{"compound": "low-density amorphous InGaZnO4 (5.53 g/cm³)", "system": "Ga atom (bonded to 4 O; 3.94 Å from the defect) at interstitial H (charge -1; as H on metal; nearest metals In at 1.9 Å, In at 2.0 Å, In at 3.6 Å, In at 3.7 Å and In at 3.7 Å)", "method": "HSE06 on r2SCAN geometries", "remark": "such values missed their lab check; a learned potential made the glass; usually not the lowest form at this charge", "quadrupole coupling C_Q of ⁷¹Ga [MHz]": 14.6}
{"compound": "amorphous SiO2 with 4.1 OH per nm²", "system": "HfCl4 adsorbed, 1.45 nm² cell", "method": "HSE06-D3(BJ)//r2SCAN+rVV10", "remark": "not checked against measurements; one patch of a glass that a learned potential made; the slab has a lower form", "molecular adsorption energy (negative if bound) [eV]": -1.36}